First-principles data

Within r²SCAN, As2BiY3 (10-10) [P-3m1] (film 14.3 angstroms in thickness) is found to have an electronic DOS in a window of about ±0.2 eV centered on the Fermi energy of 0.208 states/eV per atom. The O_Cl defect in Cl4Cs2F2Se [I4/mmm] (on 1 of 16 sublattice sites) was studied in r²SCAN+D3(BJ), where its total spin magnetic moment of the cell equals 1 Bohr magnetons and its maximum local spin moment equals 0.300 Bohr magnetons. The Ta_Ti defect in L21 AlCu2Ti (on 1 of 8 sublattice sites) was studied in GGA-PBEsol, where its electronic DOS in a window of about ±0.4 eV centered on the Fermi energy equals 0.465 states/eV per atom. Al2As5B2In [R3m] was studied in PET-OMAD-S+D3(BJ) (machine-learned potential), where its second-order elastic constant C44 equals 35.27 GPa, its Hill-averaged Poisson ratio equals 0.292, its calculated Vickers hardness (empirical relation) equals 5.885 GPa, its isotropic aggregate V_P equals 5.246 km s⁻¹, its transverse sound velocity v_t of the polycrystalline aggregate equals 2.845 km s⁻¹ and its Debye characteristic temperature from elastic data equals 351.2 K. CN2NbZr2 [I4/mmm] was studied in LDA, where its electronic DOS in a window of about ±0.2 eV centered on the Fermi energy equals 0.304 states/eV per atom. A thin film exposing the (110) face of CrTa3 (thickness ~9 Å, Mo replacing the outermost Cr atoms) was studied in HSE06, where its workfunction equals 4.89 eV. Al3Ni2Pd (101) [P4/mmm] (film 11.1 angstroms in thickness) was studied in MS0, where its workfunction equals 4.39 eV. Within r²SCAN, MnP-type PdSn (110) (film 9.9 angstroms in thickness) is found to have a γ_surf of 1.17 J/m². Se substituting for Sb in GaAl2P2Sb [Imm2] (1 in 5) was studied in HSE06 (remark: doubtful: it includes the strain energy of another functional's geometry), where its substitutional energy equals -0.29 eV. Within HSE06, CuRu2Sc3 [P4/mmm] is found to have an electronic DOS in a window of about ±0.4 eV centered on the Fermi energy of 0.411 states/eV per atom. HKPd (100) [Cmcm] (film 8.2 angstroms in thickness) was studied in HISS+SOC, where its valence band maximum below the vacuum level equals 4.01 eV. Within r²SCAN, Ge2LaPtRh (100) [P4/nmm] (film 8.5 angstroms in thickness) is found to have an electronic DOS in a window of about ±0.2 eV centered on the Fermi energy of 0.620 states/eV per atom.